Simulation summary

We ran r²SCAN+rVV10 on tetragonal Ge2 Mg1 P4 Zn1 (space group I-4) and found that its mass density is 3.58 g/cm^3, its energy above the convex hull of competing phases is 21 meV per atom and its E_coh per atom is 3.55 eV/atom.
When rhombohedral Co1 Fe1 Si2 (space group R3) is calculated with DFT-r2SCAN, the mass density is 6.63 g/cm^3, the energy above the convex hull of competing phases is -8 meV per atom, the E_coh per atom is 5.07 eV/atom and the density of states at the Fermi energy is 0.07 per eV per atom.
When tetragonal FeAl (iron monoaluminide) (space group P4/mmm) is calculated with DFT-r2SCAN, the mass density is 5.38 g/cm^3, the energy above the convex hull of competing phases is -11 meV per atom, the E_coh per atom is 4.38 eV/atom and the density of states at the Fermi energy is 0.23 per eV per atom. Measurements on FeAl (Pm-3m) find a density of 5.56 g/cm³.
When tetragonal Hg2 Pd5 Ti1 (space group P4/mmm) is calculated with DFT-PBEsol, the mass density is 12.97 g/cm^3, the energy above the convex hull of competing phases is 18 meV per atom and the density of states at the Fermi energy is 0.21 per eV per atom.
We ran r²SCAN+U on tetragonal Cr1 Nb1 O6 Ti1 (space group P-421m) and found that its mass density is 4.96 g/cm^3 and its energy above the convex hull of competing phases is 4 meV per atom.
We ran r²SCAN+rVV10 on tetragonal Hg2 Pt1 Se4 Sn1 (space group I-4) and found that its mass density is 7.68 g/cm^3, its energy above the convex hull of competing phases is 294 meV per atom, its E_coh per atom is 2.82 eV/atom and its density of states at the Fermi energy is 0.14 per eV per atom.
We ran revTPSS on tetragonal C4 La1 Sr1 (space group I41/amd) and found that its mass density is 4.31 g/cm^3 and its density of states at the Fermi energy is 0.17 per eV per atom.
When cubic Be1 Ca3 O1 (space group Pm-3m) is calculated with DFT-r2SCAN, the mass density is 2.23 g/cm^3, the energy above the convex hull of competing phases is 242 meV per atom, the E_coh per atom is 3.65 eV/atom and the density of states at the Fermi energy is 0.58 per eV per atom.
We ran DFT-r2SCAN on tetragonal Fe2 Pd1 (space group I4/mmm) and found that its mass density is 9.15 g/cm^3, its energy above the convex hull of competing phases is 45 meV per atom, its E_coh per atom is 4.52 eV/atom and its density of states at the Fermi energy is 0.81 per eV per atom.
When hexagonal Ca3 Li2 N6 (space group P63/mcm) is calculated with DFT-r2SCAN, the mass density is 2.67 g/cm^3, the energy above the convex hull of competing phases is 74 meV per atom, the E_coh per atom is 4.03 eV/atom and the density of states at the Fermi energy is 0.24 per eV per atom.
We ran DFT-r2SCAN on tetragonal In8 Pt1 Y2 (space group P4/mmm) and found that its mass density is 8.19 g/cm^3, its energy above the convex hull of competing phases is 11 meV per atom, its E_coh per atom is 3.55 eV/atom and its density of states at the Fermi energy is 0.37 per eV per atom.
When cubic Os1 Sb3 (space group Im-3) is calculated with DFT-PBEsol, the mass density is 9.14 g/cm^3, the energy above the convex hull of competing phases is 75 meV per atom and the density of states at the Fermi energy is 1.17 per eV per atom.
We ran DFT-r2SCAN on orthorhombic Cu1 Sc2 Tc1 (space group Pmma) and found that its mass density is 6.15 g/cm^3, its energy above the convex hull of competing phases is 56 meV per atom, its E_coh per atom is 4.76 eV/atom and its density of states at the Fermi energy is 0.74 per eV per atom.
When trigonal Al3 Bi1 K1 Sb3 Sn1 (space group P3m1) is calculated with DFT-r2SCAN, the mass density is 4.58 g/cm^3, the energy above the convex hull of competing phases is 57 meV per atom and the E_coh per atom is 3.00 eV/atom.
When BaNi2Ge (space group P63/mmc) is calculated with DFT-r2SCAN, the mass density is 6.62 g/cm^3, the energy above the convex hull of competing phases is 40 meV per atom, the E_coh per atom is 4.18 eV/atom and the density of states at the Fermi energy is 0.72 per eV per atom.
When monoclinic O11 Sc2 Ti4 (space group C2/c) is calculated with DFT-r2SCAN, the mass density is 4.18 g/cm^3, the energy above the convex hull of competing phases is 87 meV per atom and the E_coh per atom is 6.81 eV/atom.
We ran DFT-r2SCAN on Na4Ca(CN2)3 (space group Im-3m) and found that its mass density is 2.25 g/cm^3, its energy above the convex hull of competing phases is -22 meV per atom and its E_coh per atom is 4.87 eV/atom.
When orthorhombic K2 Li1 O4 V1 (space group Pbca) is calculated with DFT-r2SCAN, the mass density is 2.50 g/cm^3 and the E_coh per atom is 4.81 eV/atom.
We ran r²SCAN+U on monoclinic La1 Lu1 O6 V2 (space group P21) and found that its mass density is 7.31 g/cm^3 and its energy above the convex hull of competing phases is 27 meV per atom.
When In2GeTe3 (space group Immm) is calculated with r²SCAN+rVV10, the mass density is 6.64 g/cm^3, the energy above the convex hull of competing phases is 96 meV per atom, the E_coh per atom is 3.05 eV/atom and the density of states at the Fermi energy is 0.41 per eV per atom.
We ran DFT-HSE06 on tetragonal Bi1 Dy1 I1 Nd1 O4 (space group P4mm) and found that its mass density is 7.71 g/cm^3 and its energy above the convex hull of competing phases is 41 meV per atom.
We ran DFT-r2SCAN on monoclinic Ir1 La2 O6 Rh1 (space group C2/m) and found that its mass density is 8.93 g/cm^3, its energy above the convex hull of competing phases is 82 meV per atom and its E_coh per atom is 6.01 eV/atom.
When hexagonal ordered Ba0.5Ca0.5Au2 (space group P6/mmm) is calculated with DFT-r2SCAN, the mass density is 10.51 g/cm^3, the energy above the convex hull of competing phases is -2 meV per atom, the E_coh per atom is 3.76 eV/atom and the density of states at the Fermi energy is 0.28 per eV per atom.
When triclinic O7 Ti1 V2 (space group P1) is calculated with r²SCAN+U, the mass density is 3.62 g/cm^3 and the energy above the convex hull of competing phases is 53 meV per atom.